1. orthorhombic ReCa2NaN4 (Pmn2_1): r2SCAN distance to the next valence band 0.00 eV
2. Cs2SrGeCl6 (Fm-3m): r2SCAN+rVV10 distance to the next valence band 1.47 eV
3. monoclinic SnBa2OF6 (Cc): r2SCAN distance to the next valence band 0.14 eV
4. orthorhombic TaCu3Te2Se2 (Cmm2): r2SCAN+rVV10 distance to the next valence band 0.02 eV
5. BaLa2F8 (P4/mmm): r2SCAN distance to the next valence band 0.17 eV
6. RbBa2SbO5 (Immm): r2SCAN distance to the next valence band 0.09 eV
7. BaHfN2 (I-42d): r2SCAN distance to the next valence band 0.00 eV
8. rhombohedral Ga2HgSe2 (R-3m): r2SCAN+rVV10 distance to the next valence band 1.14 eV
9. monoclinic CaGe3Cl8 (Cm): r2SCAN+rVV10 distance to the next valence band 0.27 eV
10. monoclinic Li3In2P3O12: r2SCAN distance to the next valence band 0.00 eV
11. C34H35N3O2 (P1): r2SCAN+rVV10 distance to the next valence band 0.16 eV
12. cubic SnI4 (P-43m): r2SCAN+rVV10 distance to the next valence band 0.00 eV
13. rhombohedral CaGeBr (R-3m): r2SCAN+rVV10 distance to the next valence band 0.94 eV
14. vaterite CaCO3 (Ama2 model): r2SCAN distance to the next valence band 0.20 eV
15. C16H14O7 (P-1): r2SCAN+rVV10 distance to the next valence band 0.02 eV
16. rhombohedral AuCsBr2 (R-3m): r2SCAN+rVV10 distance to the next valence band 0.00 eV
17. monoclinic PaNiLiS3 (P2_1/m): r2SCAN distance to the next valence band 0.00 eV
18. CsLiHfSe3 (Cmcm): r2SCAN+rVV10 distance to the next valence band 0.07 eV
19. rhombohedral Zr7Ba2O16 (R-3): r2SCAN distance to the next valence band 0.05 eV
20. monoclinic Bi2YK3Se6 (C2/m): r2SCAN+rVV10 distance to the next valence band 0.19 eV
21. rhombohedral Y2SeF4 (R-3m): r2SCAN distance to the next valence band 0.00 eV
22. tetragonal Cu2LuTmO2Se2 (P4mm): r2SCAN distance to the next valence band 0.00 eV
23. monoclinic HfNaKO3 (C2/c): r2SCAN distance to the next valence band 0.01 eV
24. LaRhO3 (Pnma): r2SCAN distance to the next valence band 0.13 eV